crystal, symmetry, system, functional, remark, isotropic part a_iso of the ¹⁸¹Ta hyperfine tensor [MHz]
HfO2, Pca21, "Ta on Hf's site next to interstitial H, charge -3, spin 1/2, about C1 symmetry, nucleus: Ta with 1 H at 1.79 Å and 6 O at 2.11 to 2.35 Å, part of the defect and with the most spin", DD-PBE0 on HSE06 geometries, "transition-metal guests' couplings missed their lab check; much of the isotropic part may be the PAW potential's error; the PAW potential made test molecules' isotropic parts too large; the electron may be partly the host's own; the orbital term is left out, and may be large; the isotropic part lacks core polarization", -363